{"compound": "Ba2Mn2As2O", "space_group": "#12", "method": "DFT-r2SCAN", "Pugh's ratio B/G": 1.62, "P-wave velocity V_P [km s⁻¹]": 4.18, "shear sound velocity [km s⁻¹]": 2.43, "average sound velocity [km s⁻¹]": 2.70, "Debye temperature [K]": 282, "minimum lattice thermal conductivity [W/(m K)]": 0.62}
{"compound": "Sc2MnFeSi2C", "space_group": "Cm", "method": "DFT-r2SCAN", "remark": "metallic, and in good metals electrons carry most of the heat", "Pugh's ratio B/G": 1.57, "P-wave velocity V_P [km s⁻¹]": 7.12, "shear sound velocity [km s⁻¹]": 4.18, "average sound velocity [km s⁻¹]": 4.63, "Debye temperature [K]": 571, "minimum lattice thermal conductivity [W/(m K)]": 1.5}
{"compound": "YBiO4", "space_group": "#15", "method": "DFT-r2SCAN", "Pugh's ratio B/G": 2.39, "P-wave velocity V_P [km s⁻¹]": 5.36, "shear sound velocity [km s⁻¹]": 2.78, "average sound velocity [km s⁻¹]": 3.11, "Debye temperature [K]": 392, "minimum lattice thermal conductivity [W/(m K)]": 1.1}
{"compound": "GaH2(BH4) (gallaborane)", "space_group": "#15", "method": "r2SCAN+rVV10", "Pugh's ratio B/G": 1.65, "P-wave velocity V_P [km s⁻¹]": 3.12, "shear sound velocity [km s⁻¹]": 1.80, "average sound velocity [km s⁻¹]": 2.00, "Debye temperature [K]": 279, "minimum lattice thermal conductivity [W/(m K)]": 0.82}